Simulation summary

Ni1 Ru1 Y2 in No. 123, (100) slab, top layer NiRu, then 2 Y
functional: r²SCAN
work function: 4.31 eV

Ge1 S1 Se1 in No. 14
functional: r²SCAN+rVV10
layer thickness between outermost nuclei: 3.22 Å
layer spacing in the crystal: 6.12 Å
shortest contact between layers: 3.58 Å

cubic Sc2O3 in Ia-3, interstitial Mo
functional: r²SCAN with HSE06 band edges
remark: further charges may be stable
unpaired electrons (charge +6): 0.00
unpaired electrons (charge +5): 1
unpaired electrons (charge +4): 2
unpaired electrons (charge +3): 3
unpaired electrons (charge +1): 1
unpaired electrons (charge 0): 0.00

Mg2CdZnSe4 in I-42m, Li on Mg's site, in the growth that favours it most
functional: r²SCAN+rVV10 with HSE06 band edges
remark: further charges may be stable
formation energy with Fermi level in mid gap: 0.28 eV